Simulation summary

r2SCAN predicts that a dilute Sn solute in ZrNi2Zn20 (space group Fd-3m) (remark: it replaces Zn; with a chemical potential of -0.14 eV for the replaced atom) has a heat of solution ΔH_sol from the pure element of 0.11 eV.
r²SCAN+rVV10 with HSE06 band edges predicts that a native hafnium interstitial (Hf_i) in HfI4 (hafnium iodide) (space group C2/c, no. 15) has a PL FWHM (300 K, hole capture, initial charge +1) of 0.47 eV.
r²SCAN with HSE06 band edges gives a nitrogen-on-aluminum antisite defect (N_Al) in AlN (aluminum nitride) (space group P4_2/mnm, no. 136) a ZPL energy for electron capture by the 0 charge state of 2.67 eV, a structural relaxation energy after a defect of charge 0 captures an electron of 2.66 eV, a mean energy of the phonons coupled to electron capture by a center of charge 0 of 40 meV, a lower bound on the Huang–Rhys factor S for electron capture in charge state 0 of 66.2 and a classical CC-diagram barrier to nonradiative electron trapping by a defect of charge 0 of 0.00 eV.
r2SCAN gives the ordered Ga0.25Al0.75N (011) surface (space group Pm, no. 6) (terminated by GaAlN2 over Al2N2, from the bulk band edges) an EA of 2.03 eV.
r2SCAN predicts that a dilute Mo solute in NiPdSi2 (space group P21/m) (remark: it replaces Ni; with a chemical potential of -0.87 eV for the replaced atom) has a heat of solution ΔH_sol from the pure element of 0.02 eV.
HSE06 gives substitutional strontium on the silver site (Sr_Ag) in ordered AgAlTe1.5Se0.5 (space group C2, no. 5) (remark: further charges may be stable) a (+/-) defect level above the top of the valence band of 1.96 eV and a (+/-) defect level below the bottom of the conduction band of 0.11 eV.
r²SCAN with HSE06 band edges gives substitutional carbon on the nitrogen site (C_N) in pyrite-type SiN2 (μ_i fixed by the host's decomposition phases) (remark: further charges may be stable) a formation energy with the Fermi level at midgap of 1.09 eV.
r2SCAN gives the intermetallic La2MgCo (100) surface (space group C2/m, no. 12) (terminated by half a plane of Mg over Mg) an electron work function of 3.46 eV.